Computed values

Q: What does SevenNet-l3i5 (machine-learned potential) give for the (11-20) surface of Y4PdCu2Zn (R-3m) (12.2 Å film)?
A: The surface energy is 0.70 J/m2.

Q: What does rev-vdW-DF2 give for the (100) surface of In2AlN2As (Imm2) (3.7 Å film) (remark: doubtful: it includes the strain energy of another functional's geometry)?
A: The surface energy is 0.75 J/m2.

Q: What does MACE-MPA-0 (machine-learned potential) give for the hexagonal Fe3Sn(10-10) surface (P63/mmc) (d_slab = 13.9 Å)?
A: The surface energy is 1.09 J/m2.

Q: What does HSE06 give for the tetragonal CoPt2(110) surface (I4/mmm) (d_slab = 9.6 Å) (remark: doubtful: it includes the strain energy of another functional's geometry)?
A: The surface energy is 1.98 J/m2.

Task: estimate the HISS+SOC result for the tetragonal RuRh2Pt(100) surface (I4/mmm) (d_slab = 9.5 Å) (remark: doubtful: it includes the strain energy of another functional's geometry).
Answer: surface energy 2.92 J/m2

Task: estimate the r2SCAN result for the (11-20) surface of BaPt2In (P63/mmc) (11.6 Å film).
Answer: surface energy 0.88 J/m2

Q: What does r2SCAN+rVV10 give for the tetragonal YTi2Co2(100) surface (I4/mmm) (d_slab = 8.2 Å)?
A: The surface energy is 2.15 J/m2.

Q: What does PBEsol give for the tetragonal NiAlS2(110) surface (I-42d) (d_slab = 5.5 Å)?
A: The surface energy is 0.52 J/m2.

Q: What does HSE06 give for the monoclinic RbNa4I5(100) surface (C2/m) (d_slab = 13.4 Å)?
A: The surface energy is 0.17 J/m2.

Task: estimate the r2SCAN result for the orthorhombic CsTlCu2Cl4(100) surface (I222) (d_slab = 18.4 Å).
Answer: surface energy 0.13 J/m2

Q: What does PBEsol give for the (010) surface of GaAl2As2Sb (Imm2) (6.2 Å film)?
A: The surface energy is 0.83 J/m2.

Task: estimate the MACE-MPA-0 (machine-learned potential) result for the tetragonal Ta5Rh4Pd(101) surface (P4/mmm) (d_slab = 5.6 Å).
Answer: surface energy 2.34 J/m2

Task: estimate the optB88-vdW result for the rhombohedral TiNb3CN3(11-20) surface (R3m) (d_slab = 7.7 Å) (remark: doubtful: it includes the strain energy of another functional's geometry).
Answer: surface energy 2.75 J/m2

Task: estimate the r2SCAN result for the (110) surface of AuCu2 (I4/mmm) (8.6 Å film).
Answer: surface energy 1.21 J/m2

Q: What does PET-OMat-S (machine-learned potential) give for the cubic AuInSn(110) surface (F-43m) (d_slab = 4.7 Å)?
A: The surface energy is 0.44 J/m2.

Task: estimate the r2SCAN result for the rhombohedral BaCu4As2(10-10) surface (R-3m) (d_slab = 4.8 Å).
Answer: surface energy 0.96 J/m2